Simulation summary

crystal	space group	case	method	remark	result
ZrTiGe	I4/mmm	in the unit cell of TiVGe	HSE12+SOC	-	electronic DOS in a window of about ±0.2 eV centered on the Fermi energy 0.339 states/eV per atom
ordered Ba$_{0.2}$Sr$_{0.8}$O	C2/m	-	r2SCAN	doubtful	harmonic mean of the directional hole effective masses 1.512 m_e
TlKSe$_{2}$	I4/mcm	-	r2SCAN+D3(BJ)	-	average volume per atom 28.4 Å3/atom
Ru$_{2}$HfGe	P4/mmm	-	r2SCAN	-	crystal density 12.54 g/cm³; mean nearest-neighbour (NN) spacing 2.693 Å; a-axis length 4.319 Å; c-axis lattice parameter 3.217 Å; Hf-site bond length averaged over the 8 nearest neighbours 2.693 Å
Zn$_{3}$AgRh$_{2}$	P4/mmm	-	HSE06	-	electronic DOS in a window of about ±0.2 eV centered on the Fermi energy 0.194 states/eV per atom; shear modulus (VRH average) 63.50 GPa; E$_{Hill}$ 165.0 GPa; second-order elastic constant C$_{11}$ 195.0 GPa; second-order elastic constant C$_{12}$ 117.2 GPa; second-order elastic constant C$_{13}$ 102.2 GPa
Cd$_{4}$SnSe$_{5}$	I$\bar{4}$	(001) plane strained biaxially by +1%	B3LYP	-	computed bandgap energy 2.24 eV
B$_{2}$Al$_{4}$P$_{5}$As	P3m1	-	SevenNet-0 (machine-learned potential)	-	bulk elastic modulus 91 GPa
strontium trisulfide	P$\bar{4}$2$_{1}$m	-	PET-OMAD-S (machine-learned potential)	-	bulk elastic modulus 45 GPa
InGa3Sb4	P3m1	-	PET-MAD-S 1.6 (machine-learned potential)	-	shear modulus (VRH average) 27.02 GPa; E$_{Hill}$ 67.85 GPa; second-order elastic constant C$_{11}$ 85.41 GPa; second-order elastic constant C$_{12}$ 29.85 GPa; second-order elastic constant C$_{13}$ 21.34 GPa; second-order elastic constant C$_{33}$ 100.8 GPa
TaHf$_{3}$CN$_{3}$	Pm$\bar{3}$m	-	AM05	-	heat of formation -1.60 eV per atom
MgHfRuCu	F-43m	-	PET-MAD-S 1.6 (machine-learned potential)	without LO-TO splitting	highest Γ-point phonon frequency 294 1/cm
MgCd5S6	Cm	-3.6% biaxial strain in the (010) plane	WC	-	E(ε) − E(0) 16.41 meV per atom; average of the two in-plane principal stresses (tension taken as positive) -2.868 GPa